an unsupported (011) nanosheet comprising 8 cationic layers of orthorhombic Pca21-HfO₂ (polar axis [001], clean surfaces, cell relaxed in plane, unrelaxed areas, surfaces named by the polarization before relaxation) was studied in r2SCAN+rVV10 (remark: not checked against measurements; the film left that phase as it relaxed, and what it became depends on the search), where its effective coordination number in cation layer 7 (counted from the polarization's positive face) equals 6.7 and its effective coordination number in cation layer 8 (counted from the polarization's positive face) equals 5.9.